ωB97M-V//ωB97X-D3(BJ) gives the gas-phase dissociation Mg(iPr)2⁺ → Mg(iPr)⁺ + iPr (remark: not checked against measurements) an E_diss at 0 K of 1.24 eV.
HSE06-D3//r²SCAN+rVV10 gives C2H6 adsorbed on chlorinated m-HfO2(-111) (2.3 nm⁻² terminal Cl, 6.9 nm⁻² bridging Cl) (adsorbed without dissociation, 0.76/nm²) (remark: not checked against measurements) an adsorption energy (negative if bound) of -0.28 eV.
HSE06 on r²SCAN geometries predicts that an O atom (bonded to 2 Ga and 1 Zn; 3.04 Å from the defect) (the higher in coupling of 2 such) at an O vacancy with one H 2.9 Å away (charge -1; as H on metal; the missing O was bonded to 3 Ga; the metals nearest to the vacant site are Ga at 1.5 Å, Ga at 1.6 Å, Ga at 2.1 Å, Ga at 3.1 Å and Ga at 3.5 Å) in amorphous gallium-zinc oxide (5:1 Ga:Zn) (remark: such values missed their lab check; a learned potential made the glass; metals trap two of the electrons) has a ¹⁷O quadrupolar coupling constant C_Q of 6.07 MHz.
DFT-HSE06 gives the complex formed by a carbon-on-silicon substitution and a sodium interstitial (C_Si–Na_i) in alpha-quartz silicon dioxide (charge 0, spin 1/2, about C1 symmetry, nucleus: Na with 6 O at 2.10 to 2.77 Å, part of the defect, 2.91 Å from the atom with the most spin) (remark: the isotropic part lacks core polarization) a ²³Na isotropic hyperfine coupling constant of 9.59 MHz and an axial component (A∥ − A_iso)/2 of the sodium-23 hyperfine tensor of 0.83 MHz.
HSE06 ΔSCF on r²SCAN geometries predicts that O on P's site next to interstitial H in zinc-blende GaP (F-43m) (charge +2, atom: P with 4 Ga at 2.31 to 2.42 Å, 2.8 Å from the defect) (remark: such values missed their lab check, which had only other elements; one k-point can split like atoms by about 0.3 eV) has an EB(P 2p) − EB(P 2p, perfect crystal) of 0.79 eV.
TASK predicts that O-site N near the a-Al2O3/a-InGa3Zn2O8 interface (d = 5.2 Å from interface 1 into a-Al2O3, local coordination 4 × Al) (remark: one site in one model; a metastable level in HSE06; includes a wider rearrangement of the stack; not converged with the cell's size; the same calculation in HSE06 missed its lab check) has a +5/+4 CTL referenced to the VBM of amorphous InGa3Zn2O8 of 1.07 eV and a +2/+1 CTL referenced to the VBM of amorphous InGa3Zn2O8 of 0.68 eV.
optB88-vdW//rev-vdW-DF2 gives Si2H6* → SiH3SiH2* + H* on Si-terminated C54-TiSi2(111) with preadsorbed C6H6 at 1.7 nm⁻² (1.82 nm² surface supercell) (remark: the same calculation in rev-vdW-DF2 missed its lab check on clean surfaces' barriers; an adsorbed state may be short-lived; it may split as it lands) an ETS − EIS, with the adsorbed reactant as initial state of 0.09 eV.
binary-encounter-Bethe (BEB) theory on G0W0 levels//ωB97X-D3(BJ) predicts that gaseous SbFBr (name: bromofluoroantimony) (remark: not checked against measurements) has a rate coefficient for ionization by electron impact (Maxwell–Boltzmann distribution, k_BT_e = 2 eV) of 3.9e-16 m³/s, a rate coefficient for ionization by electron impact (Maxwell–Boltzmann distribution, k_BT_e = 3 eV) of 2.8e-15 m³/s, a rate coefficient for ionization by electron impact (Maxwell–Boltzmann distribution, k_BT_e = 5 eV) of 1.6e-14 m³/s and a rate coefficient for ionization by electron impact (Maxwell–Boltzmann distribution, k_BT_e = 10 eV) of 7.6e-14 m³/s.
HISS predicts that W on Hf's site near the interface of amorphous HfO2 on monolayer WS2 (5.7 Å into the amorphous HfO2 from interface 1, at a site bonded to 6 O) (remark: one site in one model; the same calculation in HSE06 missed its lab check) has a +2/+1 transition energy above the valence-band top of single-layer WS2 of 1.52 eV.
r²SCAN ΔSCF on r²SCAN+rVV10 geometries gives a Si atom (in Cl5Si2; bonded to 3 Cl and Si) of the adsorbed product of the step O-H* + Si2Cl6 → O-Si(SiCl3)Cl2* + HCl (SiCl3 = trichlorosilyl) on Si0.5Ge0.5(100) with Si–OH and Ge–H on every dimer, alternating sides along the dimer row (θ = 0.82 nm⁻²) (remark: not checked against measurements; one random arrangement of the alloy; the product may have lower forms) a Si 2p3/2 core-level shift with respect to Si bound to 3 Cl and another Si in gaseous Si2Cl6 of -1.43 eV, an initial-state Si 2p3/2 binding energy shift with respect to Si bound to 3 Cl and another Si in gaseous Si2Cl6 of -0.38 eV and a Si 2p3/2 final-state shift vs. Si with 3 Cl and one Si as nearest neighbors in Si2Cl6 vapor of -1.05 eV.
rev-vdW-DF2 predicts that the reaction Si2H6* → 2 SiH3* on Co/Si-terminated CoSi(100) precovered with 1.9 (EtCp) per nm² (1.56 nm² cell) (remark: this method missed its lab check on clean surfaces' barriers; the barrier may be too high, as the path starts above the reactants' lowest state; a lower path, on which other bonds change too, may exist) has a reverse activation energy relative to the separately adsorbed products of 1.64 eV and an apparent activation energy relative to the gas-phase reactant of -1.10 eV.
ωB97M-V//ωB97X-D3(BJ) predicts that the gas-phase protolysis NiCl2 + PH3 → Ni(PH2)Cl + HCl has a ratio of the Eckart tunneling-corrected to the uncorrected rate constant for the highest TS at 100 °C of 1, a ratio of the Eckart tunneling-corrected to the uncorrected rate constant for the highest TS at 200 °C of 1, a ratio of the Eckart tunneling-corrected to the uncorrected rate constant for the highest TS at 300 °C of 1 and a ratio of the Eckart tunneling-corrected to the uncorrected rate constant for the highest TS at 400 °C of 1.
DD-RSH-CAM predicts that Ir on Ga's site in Ga7AlAs8 (F-43m) (an ordered alloy, on the 4a site with 4 As neighbours at a mean 2.46 Å) (remark: unreliable, as a larger cell changes the relaxation energy greatly) has a reorganization energy for hole capture by the q = -1 defect of 0.13 eV and an average phonon energy ⟨ħω⟩ for hole trapping at a defect of charge -1 of 24 meV.
DFT-r2SCAN gives a Ga atom (with a share of the trapped electrons; neighbours O at 1.79, 1.99 and 2.15 Å; nearest metal In at 2.63 Å; 1.9 Å from the defect) at an O vacancy holding one H (charge -1; as H on metal; the missing O was bonded to 1 In and 2 Ga; nearest metals In at 1.7 Å, Ga at 1.9 Å, Ga at 1.9 Å, Ga at 3.2 Å and Ga at 3.6 Å) in a-InGaZnO (In:Ga:Zn = 1:4:1) (remark: such values missed their lab check; a learned potential made the glass; metals trap two of the electrons, and in HSE06 such forms are almost never as stable as charge +1) a ⁷¹Ga C_Q of -44.1 MHz and an asymmetry parameter η of the electric field gradient tensor of 0.44.
ωB97M-V/SMD//B3LYP-D4 gives Ge–Ge bond cleavage by water in the Ge cluster model Ge(GeH3)(OH)2-GeH3 in the aqueous phase (competing direct path, no adduct formed, not the lowest path found, 6 extra explicit waters, pure water) (remark: this method missed its lab check; ωB97M-V's barriers for Ge and SiGe are far above those from measured etch rates) a Gibbs free energy barrier at 25 °C (largest rise from the reactants or any preceding minimum) of 132.7 kJ mol⁻¹.
DFT-r2SCAN gives intragranular diffusion of Si in bulk Ru (remark: this method missed its lab check) an energy difference between substitutional Si and the most stable state of Si there of 0.00 eV and an energy of the Si–vacancy complex on Ru sites above the most stable Si configuration there of 2.53 eV.
LAK on r²SCAN geometries gives a Zn atom (bonded to 4 O; to 5 O without the defect; 2.35 Å from the defect) at an O vacancy holding two H (charge +2; as one H on metal and a hydroxyl; the missing O was bonded to 2 In and 2 Zn; nearest metals Zn at 1.9 Å, In at 2.4 Å, Zn at 2.7 Å, In at 2.7 Å and Zn at 3.1 Å) in amorphous indium-zinc oxide (1:2 In:Zn) (remark: such values missed their lab check; a learned potential made the glass) a ⁶⁷Zn quadrupole coupling C_Q (eQV_zz/h) of 21.0 MHz.
r²SCAN+rVV10 gives an O atom (in CH3O; bonded to C, and to In of the surface) of the adsorbed product of the step MeOH → OMe* + H* (MeOH dissociates at a bond to H) on pristine InP (110) facet (θ = 0.68 nm⁻²) (remark: the product may have lower forms) a r(O-C) of 1.41 Å, an O–In(surf) bond length of 2.02 Å and a height above the topmost non-hydrogen atom of the adsorbate-free surface of 1.3 Å.
DFT-r2SCAN gives a silicon-on-zirconium substitution (Si_Zr) in ZrC (zirconium monocarbide) (Fm-3m, No. 225) a partial charge on silicon from Bader analysis of 2.41 e, a local magnetic moment on Si of 0 Bohr magnetons, a relaxation volume of -3.0 Å3 and a closest Si-C contact of 1.94 Å.
r²SCAN+rVV10//rev-vdW-DF2 gives RhCl(PF3)2* → Rh(PF3)2* + Cl* on Rh(111) precovered with 11.4 Al/nm² (1.57 nm² surface supercell) (remark: the same calculation in rev-vdW-DF2 missed its lab check on clean surfaces' barriers; the surface itself rearranges; the layer rearranges into a lower form than its reference; an adsorbed state may be short-lived; it may split as it lands; counts from the reactant's rearranged layer; the top may be too high, as its layer is in a higher form than the reactant's; the search may have missed a lower arrangement of the layer; the slab's lower magnetic state isn't used) an ETS − EIS, with the adsorbed reactant as initial state of 0.10 eV.
PBEsol on r²SCAN+rVV10 geometries gives a tetragonal P4mm PbZr0.5Ti0.5O3(001) ferroelectric capacitor with Ni(001) electrodes under short-circuit boundary conditions (16 cation planes thick, ending in (Zr,Ti)O2 below and PbO above, ordered alloy, fcc Ni strained to fit the film, single domain) (remark: not checked against measurements; an interface reacted; carriers spilled into the film in r2SCAN+rVV10, so barriers and fields reflect a pinned band edge, not the interface; such voltages were far off in lab checks, mostly with the wrong sign) a (φn^top − φn^bottom)/e at zero displacement field of 0.43 V.
r²SCAN+rVV10 gives the (011) surface of antipolar orthorhombic (Pbca) Hf0.5Zr0.5O2 (long axis a, with water at a chemical potential of -1.5 eV from a free molecule's energy at 0 K, lowest termination found) (remark: this method missed its lab check) a specific surface energy of 1.68 J m-2.
DD-PBE0 on HSE06 geometries gives the complex formed by an indium-on-gallium substitution and an oxygen vacancy (In_Ga–V_O) in monoclinic gallium(III) oxide (charge +1, spin 1/2, on the Ga site with 4 O at a mean 1.84 Å and the O site with 3 Ga at a mean 1.91 Å, about Cs symmetry, nucleus: In with 3 O at 2.05 to 2.07 Å, part of the defect and with the most spin) (remark: this charge is never the stable one) a ¹¹⁵In nuclear quadrupole coupling constant of 86.7 MHz and a N↑ − N↓ in the atom's Voronoi cell of 0.441 electrons.
PBEsol (partly with r²SCAN force constants) + T-matrix and Boltzmann transport predicts that an antimony-on-zinc substitution (Sb_Zn) in ZnInGaO4 (indium gallium zinc oxide) (R3m, No. 160) (ordered cell, defect charge +2, 1 unpaired e⁻, free-carrier scattering omitted, nd = 1e20 cm⁻³, isotropic average) (remark: the same calculation in r2SCAN missed its lab check on dopants that give free carriers; leaves out scattering by the defect's spin or reorientation; the real, disordered material conducts heat much less well) has a κ_lat at 300 K with the defects modeled as pure mass disorder of 20.4 W/mK.